crystal  symmetry  functional  result
triclinic ordered VI0.5Br2.5  P1  r2SCAN+U+rVV10  nearest neighbours (V–Br) 2.51 Å; nearest neighbours (V–I) 2.71 Å
NaAg2Br4  Imma  r2SCAN+rVV10  states at the Fermi level per eV per atom of its element (Ag 4d) 0.65; states at the Fermi level per eV per atom of its element (Br 4p) 0.68
cubic LiNiCr4Se8  F-43m  r²SCAN  mean Bader basin volume (Li) 3.5 Å³; mean Bader basin volume (Ni) 14.7 Å³; mean Bader basin volume (Cr) 10.6 Å³; mean Bader basin volume (Se) 27.9 Å³
Yb2Pd3Ge5  Ibam  r²SCAN  electrons per atom (filled shells, Yb 5d) 1.9; band centre from the Fermi level (filled shells, Yb 5d) -4.06 eV; electrons per atom (filled shells, Yb 4f) 13.7; band centre from the Fermi level (filled shells, Yb 4f) -0.34 eV; electrons per atom (filled shells, Pd 4d) 9.2; band centre from the Fermi level (filled shells, Pd 4d) -3.99 eV
tetragonal Cs2Pb(NO3)2Cl2  I41/amd  r²SCAN  field gradient Vzz (Cs) -9.09 ×10²¹ V/m²; field gradient's asymmetry (Cs) 0.32; quadrupole coupling size (Cs) 0.754 MHz; highest NQR line (Cs) 0.160 MHz; field gradient Vzz (Pb) 13.1 ×10²¹ V/m²; field gradient's asymmetry (Pb) 0.00
hexagonal Sc2BiSb  P63/mmc  r2SCAN+rVV10  permittivity at 633 nm (ε1) 12; permittivity at 633 nm (ε2) 16
monoclinic NaRhF6  C2/m  r2SCAN shifted to the HSE06 gap  calculated onset above band gap 0.06 eV; onset of direct absorption at 10 per μm 2.04 eV; direct absorption at 589 nm 20 per μm; efficiency of an ideal solar cell 0.5 μm thick by direct absorption 9.4 %
D023 MgAg3  -  r²SCAN  interband ε2 (0.5 eV) 131; interband ε2 (0.75 eV) 56; interband ε2 (1 eV) 17; interband ε2 (1.25 eV) 7.1; interband ε2 (1.5 eV) 3.6; interband ε2 (2 eV) 1.3